Calculated properties

When a (001)-cut slab of SrPd5Bi2 (about 12 Å thick (on the ordered crystal's own axes)) is calculated with vdW-DF-cx, the N(E) within ~0.2 eV of E_F is 0.662 states/eV per atom. We ran r2SCAN on gold substituting for zinc (site 3 of 3) in ScZn3InO6 [R3m] (1 in 9) and found that its a-axis lattice constant is 3.387 Å, its c is 41.80 Å, its average bond length at the dopant site (4 nearest neighbors) is 2.287 Å and its per-atom volume change ΔV/V_0 is 1.596 %.